DFT results

the elementary step TaF₅* + SiCl₃* → TaF₄* + SiCl₃F* on Si-terminated TaSi₂(10-12) was studied in rev-vdW-DF2 (remark: this method puts whole depositions too far uphill), where its reaction energy (each species adsorbed separately) equals 0.07 eV.

the reaction Co(tmeda)* → Co(CH3N(CH2)CH2CH2N(CH3)CH3)* + H* on Co/Si-terminated CoSi(100) (tmeda: tetramethylethylenediamine) was studied in r²SCAN+rVV10//rev-vdW-DF2 (remark: this method puts whole depositions too far uphill; the slab's lower magnetic state isn't used), where its reaction energy (each species adsorbed separately) equals -0.21 eV.

The reaction N-H* + Mo(MeCp)(CO)2(NO) → N-Mo(CO)2(NO)* + MeCpH (Mo(MeCp)(CO)2(NO) = dicarbonyl(methylcyclopentadienyl)(nitrosyl)molybdenum) at a full inhibitor layer of acetylacetone (enol) (bound by Hacac + NH2* → C5H7O2* + NH3; 3.4 per nm²), less one molecule per cell, on amorphous Si3N4 with 4.3 NH2 and 4.3 NH per nm² (1.16 nm² cell) was studied in HSE06-D3(BJ)//r²SCAN+rVV10 (remark: not checked against measurements; its edge-sharing tetrahedra may be unusually reactive; one patch of a glass that a learned potential made; the separated products may be too high; the slab has a lower form), where its reaction energy (from the separated reactants to the separated products) equals 1.93 eV.

the surface reaction HF_ads + O_ads → OH_ads + F_ads on Mo(110) was studied in rev-vdW-DF2 (remark: not checked against measurements), where its reaction energy (each species adsorbed separately) equals -0.56 eV.